{"compound": "hydroxylated α-cristobalite SiO2(101) (single silanols, 4.9 OH/nm²)", "system": "band of the skeletal bend at W bonded to five F and O (mixed with the torsion of OH bonded to Si; one mode per cell) at the reacting site after the step O-SiMe3* + WF6 → O-WF5* + SiMe3F (earlier: SiMe3(NMe2) binds at O-H and loses NMe2 as HNMe2), supercell cross-section 1.6 nm²", "method": "r²SCAN+rVV10", "remark": "not checked against measurements; the product may have lower forms; less sure, as it couples to atoms that were held", "integrated IR absorption intensity per cell, polarised along the surface normal [km/mol]": 0.1}
{"compound": "OH-covered monoclinic HfO2(-111) (2.3 terminal OH nm⁻², 2.3 bridging OH nm⁻²)", "system": "band of the bend of OH bonded to Hf (one mode per cell) at the reacting site before the step O-H* + O-MoO2Cl* → (O)2MoO2* + HCl (earlier: MoO2Cl2 binds at O-H and loses Cl as HCl), supercell cross-section 1.3 nm²", "method": "r²SCAN+rVV10", "remark": "not checked against measurements; other bonds also changed, which the equation doesn't show", "integrated IR absorption intensity per cell, polarised along the surface normal [km/mol]": 19}
{"compound": "amorphous InGaZnO4 with a surface OH density of 6.9 nm⁻²", "system": "band of the Ga-O stretch of O bonded to Ga and Mo (mixed with the Mo-O stretch of O bonded to Ga and Mo; one mode per cell) at the reacting site after the step O-H* + MoO2Cl2 → O-MoO2Cl* + HCl, supercell cross-section 1.2 nm²", "method": "PBEsol", "remark": "not checked against measurements; one small patch, and a learned potential made the glass; the product may have lower forms; less sure, as it couples to atoms that were held", "integrated IR absorption intensity per cell, polarised along the surface normal [km/mol]": 6.0}
{"compound": "pristine Ru(0001)", "system": "band of the antisymmetric Ru-O stretch of O bonded to three Ru (2 modes per cell) at the reacting site after the step OMe* → O* + CH3* (earlier: OMe is adsorbed alone), supercell cross-section 1.0 nm²", "method": "rev-vdW-DF2", "remark": "not checked against measurements; the product may have lower forms", "integrated IR absorption intensity per cell, polarised along the surface normal [km/mol]": 0.0}
{"compound": "H–Si(100)(2×1) with one Si–H bond per dimer atom", "system": "band of the skeletal bend at C bonded to three C and Hf (mixed with the motion of the slab's own bonds; the lower in wavenumber of 2 such; 2 modes per cell) at the reacting site after the step Si-H* + Hf(MeCp)2Me(OMe) → Si-Hf(MeCp)2(OMe)* + CH4, supercell cross-section 1.2 nm²", "method": "rev-vdW-DF2", "remark": "not checked against measurements; the product may have lower forms; less sure, as it couples to atoms that were held", "integrated IR absorption intensity per cell, polarised along the surface normal [km/mol]": 0.3}
{"compound": "bare α-Al2O3(0001)", "system": "band of the rock of CH3 bonded to Si (mixed with the Si-C stretch of CH3 bonded to Si; antisymmetric Si-C stretch of CH3 bonded to Si; the 4th highest in wavenumber of 4 such; 2 modes per cell) at the reacting site after the step SiMe3Cl → SiMe3* + Cl*, 1.4 nm² cell", "method": "rev-vdW-DF2", "remark": "not checked against measurements; other bonds also changed, which the equation doesn't show; the product may have lower forms", "integrated IR absorption intensity per cell, polarised along the surface normal [km/mol]": 1.0}
{"compound": "β-Si3N4(0001) with 6.0 NH2 and 6.0 NH per nm²", "system": "band of the scissor of NH2 bonded to Si (7 modes per cell) at the reacting site before the step N-H* + HfI4 → N-HfI3* + HI, 1.5 nm² cell", "method": "rev-vdW-DF2", "remark": "not checked against measurements", "integrated IR absorption intensity per cell, polarised along the surface normal [km/mol]": 210}
{"compound": "pristine Cu(111)", "system": "band of the skeletal bend at C bonded to Mo and O (mixed with the skeletal bend at Mo bonded to five C and four Cu; the highest in wavenumber of 3 such; 3 modes per cell) at the reacting site after the step Mo(CO)6 → Mo(CO)5* + CO*, supercell cross-section 0.9 nm²", "method": "PBEsol", "remark": "not checked against measurements; the product may have lower forms", "integrated IR absorption intensity per cell, polarised along the surface normal [km/mol]": 56}
{"compound": "pristine Ir(111)", "system": "band of the symmetric Mo-O stretch of O bonded to Ir and Mo (one mode per cell) at the reacting site after the step MoO2Cl2 → MoO2Cl* + Cl*, supercell cross-section 1.0 nm²", "method": "r²SCAN+rVV10", "remark": "not checked against measurements; the product may have lower forms", "integrated IR absorption intensity per cell, polarised along the surface normal [km/mol]": 1.0}
{"compound": "Si0.5Ge0.5(100) surface with OH on the dimer Si and H on the dimer Ge, in a zigzag pattern along each row", "system": "band of the rock of CH3 bonded to N (the 3rd highest in wavenumber of 3 such; 6 modes per cell) at the reacting site after the step O-H* + Hf(NMe2)4 → O-Hf(NMe2)3* + HNMe2, supercell cross-section 1.2 nm²", "method": "PBEsol", "remark": "not checked against measurements; one random arrangement of the alloy; the product may have lower forms; rough, from few k-points", "in-plane IR intensity per cell (x + y) [km/mol]": 5.4}
{"compound": "Ge(100)-(2×1), with one OH and one H on each dimer, and every OH on the same side of the row", "system": "band of the torsion of OH bonded to Ge (the higher in wavenumber of 2 such; one mode per cell) at the reacting site after the step O-H* + SiMe3(NMe2) → O-SiMe3* + HNMe2, 1.3 nm² cell", "method": "PBEsol", "remark": "not checked against measurements; the product may have lower forms", "integrated IR absorption intensity per cell, polarised along the surface normal [km/mol]": 0.3}
{"compound": "pristine Mo(110)", "system": "band of the W-F stretch of F bonded to W (one mode per cell) at the reacting site before the step WF5* → WF4* + F* (earlier: WF6 dissociates at its bond to F), supercell cross-section 1.1 nm²", "method": "PBEsol", "remark": "not checked against measurements", "integrated IR absorption intensity per cell, polarised along the surface normal [km/mol]": 110}